First-principles data

* bare Cu(111), ordered monolayer of the phosphonic acid C11H23O3P (R-PO(OH)2 → RPO3H* + ½ H2, R = undec-10-enyl), 4.55 molecules per nm², 1 per cell: BEEF-vdW on rev-vdW-DF2 geometries (remark: not checked against measurements) energy change per molecule on reaction of the gas with the uncoated surface (negative if energy is released) -1.42 eV, work function Φ of the uncoated substrate 4.98 eV
* bare W(110) substrate, ordered monolayer of the thiol C4H10S (R-SH → RS* + ½ H2, R = butyl), 4.04 molecules per nm², 2 per cell: BEEF-vdW on rev-vdW-DF2 geometries (remark: not checked against measurements) energy change per molecule on reaction of the gas with the uncoated surface (negative if energy is released) -2.32 eV, work function Φ of the uncoated substrate 5.07 eV
* bare α-Al2O3(0001), ordered monolayer of the carboxylic acid C19H38O2 (R-COOH → RCOO* + H*, R = octadecyl, H* on a surface anion), 2.56 molecules per nm², 1 per cell: r2SCAN+rVV10 on rev-vdW-DF2 geometries (remark: not checked against measurements; a surface atom has sunk, which raises the work function, and another form may be as low) energy change per molecule on reaction of the gas with the uncoated surface (negative if energy is released) -3.53 eV
* bare monoclinic HfO2(001), ordered monolayer of the carboxylic acid C3H6O2 (R-COOH → RCOO* + H*, R = ethyl, H* on a surface anion), 3.79 molecules per nm², 1 per cell: r2SCAN+rVV10 on rev-vdW-DF2 geometries (remark: not checked against measurements; includes a rearrangement of the surface) energy change per molecule on reaction of the gas with the uncoated surface (negative if energy is released) -2.79 eV
* bare (100) surface of TiN, ordered monolayer of the phosphonic acid C4H11O3P (R-PO(OH)2 → RPO3H* + ½ H2, R = butyl), 4.48 molecules per nm², 2 per cell: r2SCAN+rVV10 on rev-vdW-DF2 geometries (remark: not checked against measurements) energy change per molecule on reaction of the gas with the uncoated surface (negative if energy is released) -3.65 eV, work function Φ of the uncoated substrate 2.78 eV
* bare Ru(0001) substrate, ordered monolayer of the thiol C11H24OS (R-SH → RS* + ½ H2, R = 11-hydroxyundecyl), 4.54 molecules per nm², 2 per cell: BEEF-vdW on rev-vdW-DF2 geometries (remark: not checked against measurements) energy change per molecule on reaction of the gas with the uncoated surface (negative if energy is released) -2.48 eV, work function Φ of the uncoated substrate 5.23 eV
* bare Co(0001) substrate, ordered monolayer of the phosphonic acid C6H7O3P (R-PO(OH)2 → RPO3* + H2, R = phenyl), 4.76 molecules per nm², 2 per cell: rev-vdW-DF2 (remark: not checked against measurements) energy change per molecule on reaction of the gas with the uncoated surface (negative if energy is released) -1.85 eV, area-normalised energy of reaction between the uncoated substrate and the vapour (negative when exothermic) -8.8 eV/nm², work function Φ of the uncoated substrate 5.23 eV
* bare (111) surface of Cu2O, ordered monolayer of the carboxylic acid C13H26O2 (R-COOH → RCOO* + H*, R = dodecyl, H* on a surface anion), 3.23 molecules per nm², 1 per cell: optB88-vdW on rev-vdW-DF2 geometries (remark: not checked against measurements; a non-stoichiometric surface may be more stable; protons moved, so the layer isn't quite the equation's product; includes a rearrangement of the surface) energy change per molecule on reaction of the gas with the uncoated surface (negative if energy is released) -2.85 eV